Computed values

bare RuAl(110), surface Al atom (bonded to 6 Ru and 3 Al, and to 2 C of the adsorbate; 0.3 Å below the adsorbate-free surface's top heavy atom) beside intact adsorbed NiCp2, coverage 1.00 per nm² / r2SCAN+rVV10 (remark: partly dissociated, with a bond stretched by over 18%) / length of the shortest aluminum–ruthenium bond 2.37 angstrom / max. Al-Ru bond distance 2.59 angstrom / smallest bonded Al–Al distance 2.75 angstrom / longest Al–Al bond length 2.99 angstrom / Al–C bond length to the adsorbate 2.09 angstrom